DFT results

formula & symmetry & case & method & remark & ²⁷Al isotropic hyperfine coupling constant [MHz] & ²⁷Al dipolar hyperfine coupling b (A_∥ = a_iso + 2b) [MHz] \\
\hline
wurtzite AlN & P63mc & C on N's site next to Sc on Al's site, charge 0, spin 1/2, about C3v symmetry, nucleus: Al with 4 N at 1.90 to 1.91 Å, 2.84 Å from the atom with the most spin & DD-PBE0 on HSE06 geometries & the isotropic part lacks core polarization & 1.21 & 0.37 \\